According to PBEsol on r2SCAN geometries, manganese diffusing interstitially in NbN in P-6m2 (remark: not checked against measurements) has a migration barrier in all three dimensions of 2.83 eV and a formation energy of the highest transition state for Mn migration, referenced to bulk Mn of 9.57 eV. According to HSE06, iron at the carbon position (Fe_C) in 4H-SiC in P63mc (4H polytype, charge +1 on a k C site, 1 unpaired electron, Fe moved off the lattice site to sit like an interstitial by a vacancy) (remark: from a small supercell, whose images affect the defect strongly) has a closest Fe···C contact distance among C atoms adjacent to Fe or to its site before relaxation of 2.19 angstrom, a Fe–C stretching force constant for the nearest C among the neighbors of Fe and of its initial site of 4.2 eV/Å², an interatomic distance from Fe to its 2nd nearest C among the neighbours of Fe and of its original site of 2.25 angstrom, a k_stretch(Fe–C) for the 2nd nearest C neighbouring Fe or its starting site of 2.8 eV/Å², a d(Fe–C) for the 3rd closest C neighboring Fe or its starting site of 2.37 angstrom and a longitudinal spring constant between iron and its 3rd nearest carbon atom among the neighbors of its relaxed and initial positions of 1.4 eV/Å². At the DD-PBE0 on r2SCAN geometries level, an added Zr atom in a-SiN:H (H content 20 at.%) (q = +1, E_F = E_g/2 above the VBM, average of the lowest-energy sites of all cells) (remark: not checked against measurements; the glass is a bond-switching model; the guest binds to a flaw of the glass in some cells) shows an E_sol (ref. free Zr atom) of -5.73 eV. According to r2SCAN+rVV10, BF3(ads) on bare monoclinic-phase HfO2(001) (adsorbed as the whole molecule, 0.95 per square nanometre) (remark: not checked against measurements; partly dissociated, with a bond stretched by over 18%; the surface is metastable, as it has a lower form; at best metastable, as a reacted form is lower in r2SCAN+rVV10; a bond of the surface opens) has an adsorption energy (negative if bound) of -3.11 eV. At the HSE06 on r2SCAN geometries level, MgZnO2 (Pmc21) with 12.5% of the Zn sites occupied by Ce (2.6×10²¹ cm⁻³) (atomically ordered alloy, neutral dopants on a regular lattice, r2SCAN cell of the dopant-free crystal, SOC off) (remark: not checked against measurements; unreliable, as the coarse k-mesh may polarize the carriers falsely) shows a minority-minus-majority spin splitting of the valence band maximum (VBM) of 0.002 eV and an E_c(minority spin) − E_c(majority spin) of 0.026 eV. According to PBEsol, the band of the Hf-O stretch of O bonded to Ga and Hf (mixed with the Ga-O stretch of O bonded to Ga and Hf; one mode per cell) at the reacting site after the step Ga-O-H* + HfCl4 → Ga-O-HfCl3* + HCl (earlier: GaMe3 binds at O-H and loses Me as CH4, then H2O replaces the grafted group's Me with OH, releasing CH4 (twice)) on OH-terminated α-cristobalite SiO2(101) with 4.9 single Si-OH groups per nm² (supercell cross-section 1.6 nm²) (remark: such values missed their lab check in r2SCAN+rVV10; another conformer than in r2SCAN+rVV10; the product may have lower forms) has a band position (harmonic approximation) of 915 1/cm. According to rev-vdW-DF2, a lone chromium adatom on monolayer MoTe2 (remark: the same calculation in r2SCAN+rVV10 missed its lab check on barriers; a closer site of lower spin may have been missed) has a hopping barrier along the easiest diffusion direction of 0.212 eV. According to r2SCAN+rVV10//rev-vdW-DF2, the reaction Ir(MeCp)(chd)* + O* → Ir(MeCp)* + cyclo[CH(O)CHCH2CH2CHCH]* on Ir(100) (chd: 1,3-cyclohexadiene) (remark: the same calculation in rev-vdW-DF2 missed its lab check; an adsorbate's ring lies on the surface, and has nearly left its metal; the path may rise further; the barrier may be far too high, as the path may not begin at the reactant's lowest pose; only an estimate, as no saddle converged) has a reaction barrier referenced to the separately adsorbed reactants of 1.48 eV. According to r2SCAN, an O atom (neighbours Ga at 1.98 Å (which has 4 O), Zn at 1.99 Å (4 O), Zn at 2.01 Å (4 O), Zn at 2.01 Å (4 O); 2.51 Å from the defect) at interstitial H (charge -1; as H on metal; nearest metals Zn at 1.7 Å, Ga at 1.8 Å, Zn at 2.2 Å, Zn at 3.0 Å and Zn at 3.1 Å) in a-Ga-Zn-O (cation ratio Ga:Zn = 1:5) (remark: such values missed their lab check; a learned potential made the glass; usually not the lowest form at this charge) has a C_Q(¹⁷O) of 3.34 MHz and a quadrupole asymmetry parameter η of 0.64. At the r2SCAN+rVV10 level, anatase TiO2 with 1 Be for Ti and 2 Sb for Ti in 16 formula units (lowest arrangement found, stress-free) (remark: this method missed its lab check; the rutile cell is partly reconstructed; the rutile cell can't hold a distortion that may lower it; these methods wrongly put other TiO2 phases below rutile) shows an energy relative to rutile of 61.5 meV per formula unit. According to harmonic transition-state theory on RPBE//rev-vdW-DF2, the reaction Rh(MeCp)(chd)* → Rh(cyclo[C(CH2)CHCHCHCH])(chd)* + H* on Rh(111) precovered with 10.2 H per nm² (1.57 nm² cell, chd: 1,3-cyclohexadiene) (remark: any barrier to entering the layer is left out; may be too fast, as any rise to the separated fragments isn't counted) has a log10 of the unblocked reaction probability per gas-surface encounter at 300 °C (no blocking by the layer) of -15.0. According to RPBE on r2SCAN geometries, vacancy-mediated lanthanum diffusion in Ti in P63/mmc (substitutional on the Ti site, paired with V_Ti) (remark: the same calculation in r2SCAN missed its lab check on differences between solutes) has a Q with thermal equilibrium vacancies of 2.23 eV and an activation energy for diffusion with a frozen-in vacancy concentration of 0.15 eV.